DFT results

formula; system; functional; remark; rigid-host harmonic ω_max of the guest [cm^-1]; 2nd highest harmonic vibrational wavenumber of the guest in the rigid glass [cm^-1]; 3rd highest guest harmonic frequency in the frozen-host approximation [cm^-1]; rigid-host harmonic frequency ω of guest mode 4 (in descending order of frequency) [cm^-1]; rigid-host harmonic frequency ω of guest mode 5 (in descending order of frequency) [cm^-1]; rigid-host harmonic frequency ω of guest mode 6 (in descending order of frequency) [cm^-1]
non-crystalline SiO2; one Cl2 molecule, static, min.-energy site, 1 cell, d(center–nearest atom) = 3.43 Å in pristine glass, min. contact d(Cl···O) = 2.90 Å; r²SCAN+rVV10; a learned potential made the glass; 540; 80; 70; 60; 50; 40